Computed values

With DD-PBE0, we obtain for doubly H-occupied O vacancy in low-density a-InGaZnO4, ρ = 5.53 g cm⁻³ (site-averaged value) (remark: a learned potential made the glass; not checked against measurements) a (2+/0) thermodynamic transition level below the conduction band edge of 0.14 eV and an energy of the conduction band minimum relative to the (+2/0) transition level, after any downhill hop at each charge of 0.14 eV.